Simulation summary

We ran DFT-r2SCAN on hexagonal OSn3Zr5 (P63/mcm) (+2.25% [0001]/[1-100] shear strain) and found that its DOS within ~0.4 eV of EF is 0.480 states/eV per atom, its E_strained − E_unstrained is 1.726 meV atom⁻¹ and its τ is 1.325 GPa.
When monoclinic O4RuTi (P21/c) (+3.38% [001]/[010] shear strain) is calculated with DFT-PBEsol, the DOS within ~0.4 eV of EF is 0.650 states/eV per atom, the spin polarisation of the electronic states near the Fermi level is -12.89 %, the highest spin magnetic moment among all atomic sites is 0.391 μB, the E_strained − E_unstrained is 4.264 meV atom⁻¹ and the τ is 4.243 GPa.